We ran HSE06 hybrid DFT on Li3Mn3VS8 [R-3m] and found that its calculated bandgap energy is 0.0 eV.
We ran HSE06 hybrid DFT on K2NbBr6 [I4/mmm] and found that its calculated bandgap energy is 1.2 eV.